DFT results

HSE06 gives ytterbium indium bromide (Yb2InBr5) (space group I4/mcm) a calculated band gap of 2.57 eV.
HSE06 gives CsPS3 (space group R3) a calculated band gap of 3.68 eV.
HSE06 gives thallium tetrathiophosphate (space group C2/m) a calculated band gap of 2.48 eV. Experiment gives Tl3PS4 (Pnma) a band gap of 2.2 eV (from P K emission and absorption edges, error 0.3 eV, X-ray emission and absorption).
r2SCAN+rVV10 gives Pd2BrCl3 (space group P-1) a calculated band gap of 0.76 eV.